With DFT-r2SCAN, we obtain for the (001) surface plane of RuTeSe [Pbca] an E$_{surf}$ of 0.9 J/m2.
Calculations on the (111) surface plane of La$_{2}$Y$_{5}$Hf$_{6}$N$_{15}$ [Cm] with DFT-r2SCAN yield an E$_{surf}$ of 1.9 J/m2.
With r²SCAN+rVV10, we obtain for the (11-2) surface of NaLiNb2Te4 [C2/m] an E$_{surf}$ of 0.6 J/m2.
Calculations on the (10$\bar{1}$0) surface plane of tungsten mononitride (WN) [P6$_{3}$mc] with DFT-r2SCAN yield an E$_{surf}$ of 1.8 J/m2.